gas-phase reaction ReO3F → ReO3 + F; CCSD(T)//PBE0-D3(BJ); bond dissociation enthalpy at 298 K 516.2 kJ mol⁻¹